Computed values

formula & symmetry & system & method & result \\
\hline
Ti6Sn7O26 & C2/c & - & HSE06, on the structure from r2SCAN & optical dielectric constant ε∞ calculated with HSE06 4.61 \\
GeSe₂ & No. 122 & - & G₀W₀@r2SCAN, before the exciton & calculated G0W0 band gap without excitonic effects 3.07 eV \\
Mg3VO4 & Pm-3m & temperature: 300, grain: 20 & Boltzmann equation in r2SCAN+U & mean phonon Γ/ω at room temperature (r2SCAN+U BTE) 0.68 %; wave-like tunneling fraction of the lattice thermal conductivity at room temperature from the Boltzmann transport equation with r2SCAN+U 1.32 % \\
Ag₂LiRb₃Si₃Te₉ & No. 198 & - & r2SCAN+rVV10 & formation energy per atom -0.46 eV/atom \\
Sn₂Zn₄SeS₃Cl₈ & No. 13 & gap: HSE06, wavelength: 589, thickness: 500 & r2SCAN with spin-orbit coupling, by independent particles and with the shift to HSE06's gap, at 589 nm & real part of the refractive index at 589 nm including spin-orbit effects (provided the direct gap exceeds the photon energy) 2.09; SOC-included birefringence at 589 nm (if the photon energy is less than the direct gap) 0.021 \\
W₄TaSi₉P & No. 107 & - & DFT-r2SCAN & formation energy per atom -0.33 eV/atom \\
TaMo3 & Immm & - & DFT-r2SCAN & cell volume per atom 16.1 Å³/atom \\
NiO₂ & No. 205 & double counting: following, bands: r2scan, kelvin: 600, wavelength: 633 & r2SCAN+DMFT at 600 K with no U on the anions & PM-state gap in the DMFT optical-response calculation 2.9 eV; DMFT reflectance at 633 nm 12 %; α_DMFT(λ = 633 nm) 0.0 per μm; photon energy at which an insulator's DMFT absorption coefficient reaches 5 μm⁻¹ 3.2 eV; solar absorptance αs of a 200 nm thick film (DMFT) 5 % \\
Fe3Co3Ni2 & P4mm & - & DFT-r2SCAN & shear modulus 95 GPa; tensile modulus 246 GPa \\
HgTe₄ & No. 152 & - & DFT-HSE06 & calculated VBM–CBM gap 1.17 eV \\
Bi₂Sn₂Sr₇ & No. 166 & temperature: 900, bands: hse06, doping: 19 & r2SCAN's bands fitted to HSE06's (with spin-orbit coupling) & signed HSE06+SOC energy gap of the underlying bands (negative = overlap) 1.04 eV \\
Sn₄Co₃Ge₃ & No. 229 & - & DFT-r2SCAN & formation energy per atom 0.21 eV/atom \\
ZnSi₈S & No. 160 & - & TASK & calculated difference between the minimum direct gap and the fundamental gap with the TASK functional 0.67 eV \\
PdNiSi & No. 189 & - & DFT-r2SCAN & cell volume per atom 12.4 Å³/atom \\
zinc-blende MgSe & F-43m & temperature: 300 & DFT-r2SCAN & c-axis κ_lat at room temperature from first-principles Boltzmann transport (r²SCAN) 26.85 W/(m·K) \\
Ni2Be3Si & P-3m1 & - & DFT-PBEsol & magnetic moment 0.00 μ_B/atom \\
CaNa₂Te & No. 139 & - & r2SCAN+rVV10 & magnetic moment 0.00 μ_B/atom \\
Sc₂NS & No. 194 & - & DFT-r2SCAN & formation energy per atom -2.12 eV/atom \\
Ca3AlO & Pm-3m & - & DFT-PBEsol & formation energy per atom -1.32 eV/atom \\
Tl2PdAs2Se5 & C2/c & - & r2SCAN+rVV10 & cell volume per atom 26.2 Å³/atom \\
TaO₅As & No. 36 & - & DFT-r2SCAN & formation energy per atom -2.23 eV/atom \\
CuLiO₂ & No. 12 & temperature: 300 & Boltzmann equation in PET-MAD, on a structure that the potential relaxed and DFT didn't & coherence (tunnelling) conductivity normalised to total κL at room temperature (BTE, MLIP force constants) 2.55 %; MLIP-BTE ratio of four-phonon to total scattering for heat-conducting modes at room temperature 15.8 %; phonon mean free path at which the normalized cumulative κL reaches 0.5 (BTE with an MLFF, T = 300 K) 12.5 nm; lattice thermal conductivity along the a axis at room temperature from the Boltzmann transport equation with a machine learning interatomic potential 4.32 W/(m·K); MLIP-based phonon thermal conductivity in the b direction at room temperature from Boltzmann transport theory 29.68 W/(m·K); c-axis phonon thermal conductivity κph at room temperature (Boltzmann transport equation, MLFF) 4.94 W/(m·K) \\
ordered Sn₀.₅Ge₀.₅Te & No. 11 & - & r2SCAN+rVV10 & largest eigenvalue of κ_lat (r2SCAN, phonon BTE, T = 300 K) 2.95 W/(m·K) \\
Ni₈Zr₃Mg & No. 160 & - & DFT-r2SCAN & bulk modulus B 173 GPa \\